LDA on r2SCAN+rVV10 geometries run on free-standing (100) slab of polar orthorhombic (Pca21) Hf0.5Zr0.5O2 with 6 cation layers, polar axis c, Hf and Zr in alternate planes, 1×2 cell, bare, doped with 1 La for Hf and 1 interstitial H per 51 Å² cell, dopants in the second cation layer at the face with the lower vacuum level before doping (remark: the same calculation in r2SCAN+rVV10 missed its lab check; includes a move of the H to the surface) finished: E_seg(La) relative to mid-slab sites (negative if the segregated site is preferred) = -0.929 eV per La
r2SCAN+rVV10 run on a free-standing (-111) film of 6 cation layers cut from monoclinic (P21/c) HfO2, bare, doped with 2 La for Hf and 1 O vacancy per 44 Å² cell, dopants in the second cation layer (remark: this method missed its lab check) finished: E_seg(La) relative to mid-slab sites (negative if the segregated site is preferred) = -0.259 eV per La